Computed values

* TiRu2NbO8 (Cmmm, no. 65), neutral H interstitial defect, supercell of 24 atoms: PBEsol electronic DOS in a window of about ±0.4 eV centered on the Fermi energy 0.509 states/eV per atom, spin polarisation near the Fermi level -20.84 %, net spin magnetization integrated over the cell 3.227 Bohr magnetons, largest atomic spin magnetic moment 0.499 Bohr magnetons
* NiCu2Al (F-43m), neutral Ni vacancy, 32-atom cell: PBEsol electronic DOS in a window of about ±0.4 eV centered on the Fermi energy 0.386 states/eV per atom
* Pt3NiAl4 (R3, no. 146), neutral B interstitial defect, -0.5% equibiaxial strain in (0001) ∥ cubic {111}, supercell size: 32 atoms: r²SCAN electronic DOS in a window of about ±0.4 eV centered on the Fermi energy 0.180 states/eV per atom
* NbWMo2Ru2Al2 (P-4m2, no. 115): PBE electronic DOS in a window of about ±0.4 eV centered on the Fermi energy 0.883 states/eV per atom
* A15 Nb3Sb: r²SCAN electronic DOS in a window of about ±0.4 eV centered on the Fermi energy 0.671 states/eV per atom
* Ta2NbCN2 (Amm2), Zr substituting for Ta, 12.5% Zr: PBEsol electronic DOS in a window of about ±0.4 eV centered on the Fermi energy 0.289 states/eV per atom
* Si3C2Ge (Pmm2), neutral C vacancy (site 2 of 3), 24-atom cell: LDA electronic DOS in a window of about ±0.4 eV centered on the Fermi energy 0.196 states/eV per atom
* TiMoAl6 (C2/m): TPSS electronic DOS in a window of about ±0.4 eV centered on the Fermi energy 0.298 states/eV per atom
* TaWSi4 (C2/m, no. 12), Nb incorporated on the W sublattice, 25% Nb doping: optB88-vdW electronic DOS in a window of about ±0.4 eV centered on the Fermi energy 0.256 states/eV per atom
* Hf3ZrN4 (P4/mmm), neutral N vacancy (next to 5 Hf and 1 Zr), 32-atom cell: PBE electronic DOS in a window of about ±0.4 eV centered on the Fermi energy 0.323 states/eV per atom
* delafossite PdCoO2, N incorporated on the O sublattice, 12.5% N doping: PBE electronic DOS in a window of about ±0.4 eV centered on the Fermi energy 0.495 states/eV per atom
* LuRu2Si2 (I4/mmm, no. 139), neutral missing Lu atom, supercell of 25 atoms: r²SCAN electronic DOS in a window of about ±0.4 eV centered on the Fermi energy 0.460 states/eV per atom
* TiPt2Se6 (P-3m1, no. 164), P incorporated on the Se sublattice (site 1 of 3), 1 out of 24: PBE+D3(BJ) electronic DOS in a window of about ±0.4 eV centered on the Fermi energy 0.307 states/eV per atom
* MgSnAs2 (R3m, no. 160), In incorporated on the Mg sublattice, 25% In doping: r2SCAN+D3(BJ) electronic DOS in a window of about ±0.4 eV centered on the Fermi energy 0.161 states/eV per atom
* YBa2Cu3O7 (Pmmm): PBEsol (remark: doubtful) electronic DOS in a window of about ±0.4 eV centered on the Fermi energy 0.384 states/eV per atom
* Sn6Ge3Si5 (P1, no. 1), Al incorporated on the Sn sublattice (site 5 of 6), 1 out of 12: PBE (remark: doubtful) electronic DOS in a window of about ±0.4 eV centered on the Fermi energy 0.120 states/eV per atom
* Sn5Si7 (Cm, no. 8), As incorporated on the Si sublattice (site 2 of 7), 4.76% As doping: PBEsol (remark: doubtful) electronic DOS in a window of about ±0.4 eV centered on the Fermi energy 0.146 states/eV per atom
* Ta3WO8 (C2/m, no. 12): PBE electronic DOS in a window of about ±0.4 eV centered on the Fermi energy 0.422 states/eV per atom
* HfZrW4 (F-43m, no. 216): PBEsol electronic DOS in a window of about ±0.4 eV centered on the Fermi energy 0.482 states/eV per atom
* sederholmite (NiSe), Co incorporated on the Ni sublattice, 1 out of 16: PBEsol electronic DOS in a window of about ±0.4 eV centered on the Fermi energy 0.706 states/eV per atom
* MoGeSi (I4mm, no. 107), neutral antisite Ge on the Mo sublattice, supercell of 27 atoms: PBEsol electronic DOS in a window of about ±0.4 eV centered on the Fermi energy 0.274 states/eV per atom
* La10Sn6ICl (P-31m): PBEsol electronic DOS in a window of about ±0.4 eV centered on the Fermi energy 0.858 states/eV per atom, ΔH_mix relative to La5Sn3I (P63/mcm) and La5Sn3Cl (P63/mcm) 4.016 meV atom⁻¹
* Sr2N (R-3m, no. 166), B incorporated on the N sublattice, 25% B doping: PBEsol electronic DOS in a window of about ±0.4 eV centered on the Fermi energy 0.673 states/eV per atom
* Ba3N (P63/mcm, no. 193), Ca incorporated on the Ba sublattice, 16.7% Ca doping: PBE+D4 electronic DOS in a window of about ±0.4 eV centered on the Fermi energy 0.868 states/eV per atom
* Ta5NbN3 (Cm, no. 8), neutral Ta self-interstitial, supercell of 27 atoms: PBEsol electronic DOS in a window of about ±0.4 eV centered on the Fermi energy 0.431 states/eV per atom
* Hf3Se4Te2 (P-3m1, no. 164): r2SCAN+rVV10 electronic DOS in a window of about ±0.4 eV centered on the Fermi energy 0.147 states/eV per atom
* Sr2TiReO6 (Fm-3m), Ca substituting for Sr, 1 in 8: PBE electronic DOS in a window of about ±0.4 eV centered on the Fermi energy 0.343 states/eV per atom, spin polarisation near the Fermi level 18.38 %, net spin magnetization integrated over the cell 5.231 Bohr magnetons, largest atomic spin magnetic moment 1.030 Bohr magnetons
* Al10Ga2C3 (C2): PBE+D3 electronic DOS in a window of about ±0.4 eV centered on the Fermi energy 0.186 states/eV per atom
* Hf2ZrCN2 (I4/mmm, no. 139), neutral missing N atom, supercell of 30 atoms: PBE electronic DOS in a window of about ±0.4 eV centered on the Fermi energy 0.246 states/eV per atom
* moncheite (PtTe2), As incorporated on the Te sublattice, 1 out of 18: LDA electronic DOS in a window of about ±0.4 eV centered on the Fermi energy 0.359 states/eV per atom
* GeSiCSn (R3m, no. 160), Bi incorporated on the Sn sublattice, 1 out of 7: PBEsol (remark: doubtful) electronic DOS in a window of about ±0.4 eV centered on the Fermi energy 0.140 states/eV per atom
* B1 HfC, N incorporated on the C sublattice, 1 out of 16: LDA electronic DOS in a window of about ±0.4 eV centered on the Fermi energy 0.146 states/eV per atom